A surface Ru atom (bonded to 9 Ru, and to C of the adsorbate; 1.1 Å below the adsorbate-free surface's top heavy atom) beside reacted COS (split into CO (on Ru) and S (on Ru)) on Ru(0001) slab with an ordered (2×2) overlayer of O adatoms in threefold hcp positions (¼ monolayer) (areal coverage of 0.99 per square nanometer) was studied in RPBE ΔSCF on r2SCAN+rVV10 geometries (remark: its lab check passed, but had no case like this; other products may be lower), where its core-level Ru 3d5/2 binding energy (from the Fermi level, calibrated to one measured line) equals 279.76 eV and its core-level Ru 3d5/2 binding-energy shift (relative to the substrate's own line) equals -0.23 eV.